## Ir(111)-(2×2) with 0.25 ML of O in fcc sites, F atom (bonded to C; one of 5 alike) of intact adsorbed hexafluorobutadiene, coverage 0.98 per nm²
RPBE ΔSCF on r2SCAN+rVV10 geometries results
remark: not checked against measurements; at best metastable, as a reacted form is lower; a bond of the surface opens
F 1s XPS chemical shift from F in the 1.31 Å F–C bond of gas-phase C4F6 (work function of the adsorbate-free surface added): -3.08 eV